Simulation summary

We ran DFT (PBEsol) on CoAgSn2 (No. 164) and found that its D(E) averaged from about 0.2 eV below to about 0.2 eV above EF is 0.648 states/eV per atom, its mean Fermi speed is 5.345 10⁵ m/s, its G_Hill is 38.78 GPa, its aggregate Young's modulus Y (VRH) is 103.1 GPa, its c11 is 142.0 GPa and its c12 is 81.83 GPa.

When Ba2TaS2Se2 (No. 139) is calculated with TPSS, the D(E) averaged from about 0.2 eV below to about 0.2 eV above EF is 0.502 states/eV per atom.

When BaPt2Cd (No. 166) is calculated with DFT-LDA, the D(E) averaged from about 0.2 eV below to about 0.2 eV above EF is 0.442 states/eV per atom and the mean Fermi speed is 6.654 10⁵ m/s.

When anti-ThCr2Si2-type Gd2BiO2 (uniaxially strained by +1% along [001]) is calculated with DFT-LDA, the D(E) averaged from about 0.2 eV below to about 0.2 eV above EF is 0.149 states/eV per atom, the spin polarisation in the vicinity of the Fermi level is -16.19 % and the maximum atom-resolved spin moment is 6.856 Bohr magnetons.

We ran SCAN on BaRuAs (No. 129) ((001) in-plane biaxial strain of -1%) and found that its D(E) averaged from about 0.2 eV below to about 0.2 eV above EF is 0.622 states/eV per atom.

We ran HSEsol on BaAgCuZn (No. 160) and found that its D(E) averaged from about 0.2 eV below to about 0.2 eV above EF is 0.461 states/eV per atom.

We ran LDA (VWN) on MnFeAl2 (No. 123) and found that its D(E) averaged from about 0.2 eV below to about 0.2 eV above EF is 0.864 states/eV per atom, its mean Fermi speed is 2.636 10⁵ m/s, its spin polarisation in the vicinity of the Fermi level is -46.78 % and its maximum atom-resolved spin moment is 2.107 Bohr magnetons.

When MoIr7 (No. 225) is calculated with BEEF-vdW, the D(E) averaged from about 0.2 eV below to about 0.2 eV above EF is 0.886 states/eV per atom, the G_Hill is 208.8 GPa, the aggregate Young's modulus Y (VRH) is 515.3 GPa, the c11 is 545.5 GPa, the c12 is 211.8 GPa and the c44 is 242.5 GPa.

When Ba2N2Cl (C2/c) is calculated with DFT (PBEsol), the D(E) averaged from about 0.2 eV below to about 0.2 eV above EF is 0.444 states/eV per atom.

When CaYC4 (No. 65) is calculated with HSEsol, the D(E) averaged from about 0.2 eV below to about 0.2 eV above EF is 0.127 states/eV per atom.

When CoPt2Ni (No. 10) ((001) in-plane biaxial strain of +2.4%) is calculated with DFT-LDA, the D(E) averaged from about 0.2 eV below to about 0.2 eV above EF is 1.340 states/eV per atom, the mean Fermi speed is 2.867 10⁵ m/s, the spin polarisation in the vicinity of the Fermi level is -65.61 %, the maximum atom-resolved spin moment is 1.827 Bohr magnetons, the E(ε) − E(0) is 21.83 meV/atom and the half-trace of the in-plane stress tensor (compression negative) is 10.87 GPa.

When GaBiSe4 (Cmmm) is calculated with DFT (PBEsol), the D(E) averaged from about 0.2 eV below to about 0.2 eV above EF is 0.815 states/eV per atom.

We ran HISS+SOC on CaCuSn (No. 129) and found that its D(E) averaged from about 0.2 eV below to about 0.2 eV above EF is 0.411 states/eV per atom.

When W2IrNi (Pmmm) (on the lattice of W2IrPt) is calculated with TM, the D(E) averaged from about 0.2 eV below to about 0.2 eV above EF is 0.788 states/eV per atom and the mean Fermi speed is 3.463 10⁵ m/s.

When TaB4 (No. 194) is calculated with SCAN, the D(E) averaged from about 0.2 eV below to about 0.2 eV above EF is 0.237 states/eV per atom.

We ran r2SCAN meta-GGA on Heusler Co2MnGa (Fm-3m) and found that its D(E) averaged from about 0.2 eV below to about 0.2 eV above EF is 0.670 states/eV per atom, its mean Fermi speed is 2.279 10⁵ m/s, its spin polarisation in the vicinity of the Fermi level is 15.96 % and its maximum atom-resolved spin moment is 3.003 Bohr magnetons. When it is measured, the ordered moment is 3 μB (L21, for Mn).

We ran DFT (PBEsol) on theta-TaN ((10-10) in-plane biaxial strain of -1.5%) and found that its D(E) averaged from about 0.2 eV below to about 0.2 eV above EF is 0.033 states/eV per atom, its E(ε) − E(0) is 12.68 meV/atom and its half-trace of the in-plane stress tensor (compression negative) is -13.14 GPa.

When B19′ TiPd is calculated with DFT (PBEsol), the D(E) averaged from about 0.2 eV below to about 0.2 eV above EF is 1.062 states/eV per atom and the mean Fermi speed is 2.990 10⁵ m/s.

We ran OFR2 on Y2Sc2CAs2 (No. 139) (in the unit cell of Y2Sc2CSb2) and found that its D(E) averaged from about 0.2 eV below to about 0.2 eV above EF is 0.994 states/eV per atom.

When 211 MAX phase Ta2AlC ((11-20) in-plane biaxial strain of -1%) is calculated with LAK, the D(E) averaged from about 0.2 eV below to about 0.2 eV above EF is 0.289 states/eV per atom.

We ran r2SCAN+SOC on Ta3Cu2 (I4/mmm) and found that its D(E) averaged from about 0.2 eV below to about 0.2 eV above EF is 0.546 states/eV per atom.

We ran DFT (PBEsol) on RbKCaO2 (No. 107) and found that its D(E) averaged from about 0.2 eV below to about 0.2 eV above EF is 0.977 states/eV per atom.

We ran DFT (PBEsol) on cubic perovskite BaMoO3 (Pm-3m) (-3% uniaxial strain along [111], other dimensions held) and found that its D(E) averaged from about 0.2 eV below to about 0.2 eV above EF is 0.348 states/eV per atom, its E(ε) − E(0) is 12.50 meV/atom and its uniaxial stress σ (positive in tension) is -10.23 GPa.

When Hf4AuC2As (No. 187) is calculated with r2SCAN meta-GGA, the D(E) averaged from about 0.2 eV below to about 0.2 eV above EF is 0.406 states/eV per atom.